r²SCAN+rVV10 predicts that a free-standing (111) slab of polar orthorhombic (Pca21) Hf0.5Zr0.5O2 with 5 cation layers (1 HF adsorbed for every 45 Å² of each face, alternately stacked Hf and Zr planes, polar direction parallel to c) (remark: not checked against measurements) has an ECN of cation layer 1 from the P+ surface of 5.9, an ECN of cation layer 2 from the P+ surface of 6.7, an ECN of cation layer 3 from the P+ surface of 6.6, an ECN of cation layer 4 from the P+ surface of 6.5 and an ECN of cation layer 5 from the P+ surface of 6.0.
r²SCAN+rVV10 gives a free-standing (100) slab of tetragonal (P42/nmc) ZrO2 with 8 cation layers (Miller indices referred to a 3.6 × 3.6 × 5.2 Å cell, under -1.5% biaxial strain, clean surfaces) (remark: not checked against measurements; the film left that phase as it relaxed, and what it became depends on the search) a mean effective coordination number CN_eff for cation plane 1 from the top surface and its counterpart from the bottom surface of 5.7, a mean effective coordination number CN_eff for cation plane 2 from the top surface and its counterpart from the bottom surface of 6.7, a mean effective coordination number CN_eff for cation plane 3 from the top surface and its counterpart from the bottom surface of 6.4 and a mean effective coordination number CN_eff for cation plane 4 from the top surface and its counterpart from the bottom surface of 6.5.
r²SCAN+rVV10 gives a free-standing (010) film of 8 cation layers cut from non-polar orthorhombic (Pbcn) HfO2 (indexed on a 4.9 × 5.7 × 5.2 Å cell, bare) (remark: not checked against measurements) a mean effective coordination number CN_eff for cation plane 1 from the top surface and its counterpart from the bottom surface of 4.8, a mean effective coordination number CN_eff for cation plane 2 from the top surface and its counterpart from the bottom surface of 5.8, a mean effective coordination number CN_eff for cation plane 3 from the top surface and its counterpart from the bottom surface of 5.9 and a mean effective coordination number CN_eff for cation plane 4 from the top surface and its counterpart from the bottom surface of 5.9.